Computed values

r2SCAN+SOC predicts that Al2Te5 (I4/m) (remark: The undoped crystal's own electrons and holes change the coefficient by 10 μV/K or more up to 10¹⁸ per cm³ at 900 K, and the second set's often at heavier doping and lower temperature too. Those values hang on the gap, and on giving electrons and holes the same relaxation time. r2SCAN usually makes a gap too narrow. HSE06 gives these bands a gap of 1.58 eV) has a Seebeck coefficient S of the undoped material at 900 K of -24 μV/K.
r2SCAN+SOC gives Ag3BiCd2O6 (C2/m) (remark: The undoped crystal's own electrons and holes change the coefficient by 10 μV/K or more up to 10²¹ per cm³ at 300 K, up to 10²¹ at 600 K and up to 10²¹ at 900 K, and the second set's often at heavier doping and lower temperature too. Those values, of which some even have their sign reversed, hang on the overlap, and on giving electrons and holes the same relaxation time. r2SCAN can close a real gap. HSE06 gives these bands a gap of 0.76 eV) a Seebeck coefficient S of the undoped material at 300 K of 8 μV/K, a Seebeck coefficient S of the undoped material at 600 K of -4 μV/K and a Seebeck coefficient S of the undoped material at 900 K of -12 μV/K.
HSE06+SOC predicts that GaGeSe (R-3m) has a Seebeck coefficient S of the undoped material at 600 K of -406 μV/K and a Seebeck coefficient S of the undoped material at 900 K of -286 μV/K.
r2SCAN+SOC predicts that CdAl4P4Se (R3m) has an undoped a-axis Seebeck coefficient at 900 K of -547 μV/K and an undoped c-axis Seebeck coefficient at 900 K of -1020 μV/K.
r2SCAN+U+SOC gives SrNiO3 (P6_3mc) an undoped a-axis Seebeck coefficient at 900 K of 376 μV/K and an undoped c-axis Seebeck coefficient at 900 K of -281 μV/K.
r2SCAN+SOC gives Ca3Ga2P4 (C2/c) an intrinsic thermopower along the most conductive direction at 900 K of 540 μV/K, a zero-doping Seebeck coefficient at 900 K in the second most conductive principal direction of 86 μV/K and a Seebeck coefficient S of the undoped material at 900 K along the principal axis of lowest conductivity of 280 μV/K.
r2SCAN+SOC gives IrSbS4 (C2/m) (remark: The undoped crystal's own electrons and holes change the coefficient by 10 μV/K or more up to 10¹⁸ per cm³ at 900 K, and the second set's often at heavier doping and lower temperature too. Those values hang on the gap, and on giving electrons and holes the same relaxation time. r2SCAN usually makes a gap too narrow. HSE06 gives these bands a gap of 1.78 eV) a Seebeck coefficient S of the undoped material at 600 K of -15 μV/K and a Seebeck coefficient S of the undoped material at 900 K of 50 μV/K.
r2SCAN+SOC predicts that Li2PdO2 (Immm) has a Seebeck coefficient S of the undoped material at 900 K of -407 μV/K.
r2SCAN+SOC gives BaSi7P10 (P1) (remark: The undoped crystal's own electrons and holes change the coefficient by 10 μV/K or more up to 10¹⁸ per cm³ at 900 K, and the second set's often at heavier doping and lower temperature too. Those values hang on the gap, and on giving electrons and holes the same relaxation time. r2SCAN usually makes a gap too narrow. HSE06 gives these bands a gap of 1.38 eV) an intrinsic thermopower along the most conductive direction at 600 K of -563 μV/K, an intrinsic thermopower along the most conductive direction at 900 K of -450 μV/K, a zero-doping Seebeck coefficient at 600 K in the second most conductive principal direction of -744 μV/K, a zero-doping Seebeck coefficient at 900 K in the second most conductive principal direction of -510 μV/K, a Seebeck coefficient S of the undoped material at 600 K along the principal axis of lowest conductivity of -433 μV/K and a Seebeck coefficient S of the undoped material at 900 K along the principal axis of lowest conductivity of -456 μV/K.
r2SCAN+SOC predicts that Ba4ZrN4 (P-1) (remark: The undoped crystal's own electrons and holes change the coefficient by 10 μV/K or more up to 10¹⁸ per cm³ at 900 K, and the second set's often at heavier doping and lower temperature too. Those values hang on the gap, and on giving electrons and holes the same relaxation time. r2SCAN usually makes a gap too narrow. HSE06 gives these bands a gap of 1.84 eV) has a Seebeck coefficient S of the undoped material at 600 K of -454 μV/K and a Seebeck coefficient S of the undoped material at 900 K of -420 μV/K.
HSE06+SOC gives WSeS (P-3m1) a Seebeck coefficient S of the undoped material at 600 K of -218 μV/K and a Seebeck coefficient S of the undoped material at 900 K of -175 μV/K.
HSE06+SOC predicts that LiMoS2 (P-1) has an intrinsic thermopower along the most conductive direction at 900 K of -376 μV/K, a zero-doping Seebeck coefficient at 900 K in the second most conductive principal direction of -594 μV/K and a Seebeck coefficient S of the undoped material at 900 K along the principal axis of lowest conductivity of -479 μV/K.
HSE06+SOC predicts that Cd2As3I (C2/c) has a Seebeck coefficient S of the undoped material at 900 K of -484 μV/K.
HSE06+SOC gives CdIn2GeAs4 (I-42m) a Seebeck coefficient S of the undoped material at 300 K of -587 μV/K, a Seebeck coefficient S of the undoped material at 600 K of -298 μV/K and a Seebeck coefficient S of the undoped material at 900 K of -195 μV/K.
r2SCAN+SOC predicts that SrAg2O2 (I4_1/amd) has an undoped a-axis Seebeck coefficient at 900 K of -370 μV/K and an undoped c-axis Seebeck coefficient at 900 K of -954 μV/K.
r2SCAN+SOC gives Sn3S4 (R-3m) (remark: The undoped crystal's own electrons and holes change the coefficient by 10 μV/K or more up to 10²¹ per cm³ at 300 K, up to 10²¹ at 600 K and up to 10²¹ at 900 K, and the second set's often at heavier doping and lower temperature too. Those values hang on the overlap, and on giving electrons and holes the same relaxation time. r2SCAN can close a real gap. HSE06 gives these bands no gap) an undoped a-axis Seebeck coefficient at 300 K of 13 μV/K, an undoped a-axis Seebeck coefficient at 600 K of 9 μV/K, an undoped a-axis Seebeck coefficient at 900 K of 11 μV/K, an undoped c-axis Seebeck coefficient at 300 K of 11 μV/K, an undoped c-axis Seebeck coefficient at 600 K of 13 μV/K and an undoped c-axis Seebeck coefficient at 900 K of 17 μV/K.
r2SCAN+SOC gives RuP3 (P-1) (remark: The undoped crystal's own electrons and holes change the coefficient by 10 μV/K or more up to 10¹⁸ per cm³ at 900 K, and the second set's often at heavier doping and lower temperature too. Those values hang on the gap, and on giving electrons and holes the same relaxation time. r2SCAN usually makes a gap too narrow. HSE06 gives these bands a gap of 1.91 eV) an intrinsic thermopower along the most conductive direction at 600 K of -240 μV/K, an intrinsic thermopower along the most conductive direction at 900 K of -216 μV/K, a zero-doping Seebeck coefficient at 600 K in the second most conductive principal direction of -744 μV/K, a zero-doping Seebeck coefficient at 900 K in the second most conductive principal direction of -434 μV/K, a Seebeck coefficient S of the undoped material at 600 K along the principal axis of lowest conductivity of -496 μV/K and a Seebeck coefficient S of the undoped material at 900 K along the principal axis of lowest conductivity of -252 μV/K.
r2SCAN+SOC predicts that stannite Cu2CdSnS4 (I-42m) (remark: The undoped crystal's own electrons and holes change the coefficient by 10 μV/K or more up to 10¹⁸ per cm³ at 300 K, up to 10¹⁹ at 600 K and up to 10²⁰ at 900 K, and the second set's often at heavier doping and lower temperature too. Those values, of which some even have their sign reversed, hang on the gap, and on giving electrons and holes the same relaxation time. r2SCAN usually makes a gap too narrow. HSE06 gives these bands a gap of 1.07 eV) has an undoped a-axis Seebeck coefficient at 300 K of -346 μV/K, an undoped a-axis Seebeck coefficient at 600 K of -148 μV/K, an undoped a-axis Seebeck coefficient at 900 K of -91 μV/K, an undoped c-axis Seebeck coefficient at 300 K of -383 μV/K, an undoped c-axis Seebeck coefficient at 600 K of -184 μV/K and an undoped c-axis Seebeck coefficient at 900 K of -129 μV/K.
r2SCAN+SOC gives La2HfN2S2 (I4/mmm) (remark: The undoped crystal's own electrons and holes change the coefficient by 10 μV/K or more up to 10¹⁸ per cm³ at 900 K, and the second set's often at heavier doping and lower temperature too. Those values hang on the gap, and on giving electrons and holes the same relaxation time. r2SCAN usually makes a gap too narrow. HSE06 gives these bands a gap of 1.62 eV) a Seebeck coefficient S of the undoped material at 600 K of 38 μV/K and a Seebeck coefficient S of the undoped material at 900 K of 21 μV/K.
HSE06+SOC predicts that Sc2Pt3Si2 (Pbam) has an undoped a-axis Seebeck coefficient at 300 K of 2 μV/K, an undoped a-axis Seebeck coefficient at 600 K of -12 μV/K, an undoped a-axis Seebeck coefficient at 900 K of -31 μV/K, a thermopower S (undoped, b direction, 300 K) of 34 μV/K, a thermopower S (undoped, b direction, 600 K) of 55 μV/K and a thermopower S (undoped, b direction, 900 K) of 65 μV/K.
r2SCAN+SOC gives ordered HgSe0.25S0.75 (Pmn2_1) (remark: The undoped crystal's own electrons and holes change the coefficient by 10 μV/K or more up to 10¹⁹ per cm³ at 300 K, up to 10²⁰ at 600 K and up to 10²⁰ at 900 K, and the second set's often at heavier doping and lower temperature too. Those values, of which some even have their sign reversed, hang on the overlap, and on giving electrons and holes the same relaxation time. r2SCAN can close a real gap) an undoped c-axis Seebeck coefficient at 300 K of -69 μV/K, an undoped c-axis Seebeck coefficient at 600 K of -68 μV/K and an undoped c-axis Seebeck coefficient at 900 K of -66 μV/K.
HSE06+SOC predicts that cubic CsPbCl3 (Pm-3m) has a Seebeck coefficient S of the undoped material at 900 K of 69 μV/K.
HSE06+SOC predicts that Ca3Al2Si2 (Immm) has an undoped a-axis Seebeck coefficient at 300 K of -4 μV/K, an undoped a-axis Seebeck coefficient at 600 K of -9 μV/K, an undoped a-axis Seebeck coefficient at 900 K of -15 μV/K, a thermopower S (undoped, b direction, 300 K) of 5 μV/K, a thermopower S (undoped, b direction, 600 K) of 9 μV/K and a thermopower S (undoped, b direction, 900 K) of 12 μV/K.
r2SCAN+SOC predicts that SrMg5Bi4 (P-3m1) (remark: The undoped crystal's own electrons and holes change the coefficient by 10 μV/K or more up to 10¹⁹ per cm³ at 300 K, up to 10²⁰ at 600 K and up to 10²⁰ at 900 K, and the second set's often at heavier doping and lower temperature too. Those values, of which some even have their sign reversed, hang on the gap, and on giving electrons and holes the same relaxation time. r2SCAN usually makes a gap too narrow. HSE06 gives these bands no gap) has an undoped a-axis Seebeck coefficient at 300 K of -240 μV/K, an undoped a-axis Seebeck coefficient at 600 K of -170 μV/K, an undoped a-axis Seebeck coefficient at 900 K of -141 μV/K, an undoped c-axis Seebeck coefficient at 300 K of 136 μV/K, an undoped c-axis Seebeck coefficient at 600 K of 96 μV/K and an undoped c-axis Seebeck coefficient at 900 K of 90 μV/K.